compound  case  method  remark  result
the reaction CHCCHCCCH* + O* → CHCCCHCC* + OH* on Ru(10-11)  -  harmonic transition-state theory on r2SCAN+rVV10//rev-vdW-DF2  the same calculation in rev-vdW-DF2 missed its lab check on barriers  log10(kf/s⁻¹) at 200 °C, per site at unit coverages -3.4; log10(kf/s⁻¹) at 300 °C, per site at unit coverages -0.5; log10(kf/s⁻¹) at 400 °C, per site at unit coverages 1.6; log10 of the reverse reaction rate per site in s⁻¹ at unit coverages and 300 °C 2.8
decomposition of surface-bound MoF₅ to surface-bound MoF₄ and F on Mo(110) with 23.2 coadsorbed B atoms per nm²  1.12 nm² cell  harmonic transition-state theory on optB88-vdW//rev-vdW-DF2  the same calculation in rev-vdW-DF2 missed its lab check on clean surfaces' barriers; a ligand has nearly left the adsorbed molecule; the saddle has no imaginary mode on a rigid slab  log10(kf/s⁻¹) at 200 °C 12.7; log10(kf/s⁻¹) at 300 °C 12.8; log10(kf/s⁻¹) at 400 °C 12.8